r2SCAN+U run on rhombohedral B4Na3Ni4O12 (space group R3, No. 146) finished: ρ_calc = 3.37 g/cc, energy relative to the most stable decomposition products = 129 meV atom⁻¹
DFT (r2SCAN) run on Cs2TlSrBr5 (space group Pm) finished: ρ_calc = 4.01 g/cc, energy relative to the most stable decomposition products = 43 meV atom⁻¹, cohesive energy Ec = 3.22 eV per atom
DFT (r2SCAN) run on Zr5IrSb3 (space group P63/mcm) finished: ρ_calc = 8.75 g/cc, energy relative to the most stable decomposition products = 26 meV atom⁻¹, cohesive energy Ec = 5.64 eV per atom, DOS at the Fermi level = 0.82 per eV per atom
DFT (r2SCAN) run on Sr2AlOsO6 (space group Fm-3m) finished: ρ_calc = 7.04 g/cc, energy relative to the most stable decomposition products = -58 meV atom⁻¹, cohesive energy Ec = 5.84 eV per atom
r2SCAN+rVV10 run on monoclinic Cs2O4W (space group C2, No. 5) finished: ρ_calc = 5.34 g/cc, cohesive energy Ec = 5.44 eV per atom
DFT (r2SCAN) run on orthorhombic Hf2HgNi2 (space group Cmmm, No. 65) finished: ρ_calc = 13.23 g/cc, energy relative to the most stable decomposition products = -4 meV atom⁻¹, cohesive energy Ec = 4.90 eV per atom, DOS at the Fermi level = 0.59 per eV per atom
r2SCAN+rVV10 run on cubic Cl6CuLiRb2 (space group Fm-3m, No. 225) finished: ρ_calc = 3.23 g/cc, energy relative to the most stable decomposition products = 21 meV atom⁻¹, cohesive energy Ec = 3.15 eV per atom
r2SCAN+D4 run on triclinic C10H10O4S2 (space group P-1, No. 2) finished: ρ_calc = 1.56 g/cc, energy relative to the most stable decomposition products = 161 meV atom⁻¹
DFT (PBE) run on Heusler Au2InY finished: ρ_calc = 11.54 g/cc, energy relative to the most stable decomposition products = -28 meV atom⁻¹, cohesive energy Ec = 3.87 eV per atom, DOS at the Fermi level = 0.43 per eV per atom
DFT (r2SCAN) run on tetragonal BaGe2Mn2 (space group I4/mmm, No. 139) finished: ρ_calc = 5.94 g/cc, energy relative to the most stable decomposition products = -68 meV atom⁻¹, cohesive energy Ec = 3.74 eV per atom, DOS at the Fermi level = 0.18 per eV per atom
r2SCAN+U+rVV10 run on trigonal Cl9Fe2Rb3 (space group P-3m1, No. 164) finished: ρ_calc = 3.21 g/cc, energy relative to the most stable decomposition products = -28 meV atom⁻¹
DFT (LDA) run on rhombohedral F6Na2RbSc (space group R3c, No. 161) finished: ρ_calc = 3.49 g/cc